Simulation summary

| crystal | symmetry | system | method | remark | result |
|---|---|---|---|---|---|
| tetragonal Cd4 S2 Se1 Te1 | P4mm | - | optB86b-vdW | - | formation energy -0.5 eV per atom |
| tetragonal Hf2 K1 La1 O6 | P4/mmm | - | DFT (PBE) | doubtful: it includes the strain energy of another functional's geometry | formation energy -3.2 eV per atom |
| S1 Te1 W1 | - | sheet | r2SCAN meta-GGA | doubtful | conduction band minimum below the vacuum level 3.1 eV |
| orthorhombic Ba1 O6 Sr1 Zr2 | Amm2 | - | r2SCAN meta-GGA | doubtful | hole effective mass (harmonic mean over directions) 1.343 m_e |
| trigonal Cu2 Ga1 In1 O4 | P-3m1 | - | PBE+U | - | mean atomic volume 13 Å³/atom |
| MgSiO3 | R32 | +2.4% uniaxial strain along [1-100] | DFT (PBE) | - | avg. transverse strain ε_T -0.592 % |
| MgZn4S3Se2 | R3m | +1.2% uniaxial strain along [1-100] | AM05 | - | m_e* 0.15 m_e |
| tetragonal Hf1 N3 Ti2 | I4/mmm | biaxially strained by +1.5% in the (001) plane | DFT (PBE) | - | strain perpendicular to the (001) plane -0.624 % |